First-principles data

When In3AlP2As2 in Amm2 (+1.5% uniaxial strain along [001], other dimensions held) is calculated with r²SCAN, the elastic strain energy is 1.742 meV/atom and the axial stress under uniaxial loading (tensile positive) is 1.444 GPa. We ran PBEsol on rubidium hydrosulfide (RbHS) in P2_1/m (+1.5% biaxial strain in the (010) plane, other dimensions held) and found that its calculated smallest direct gap is 2.980 eV.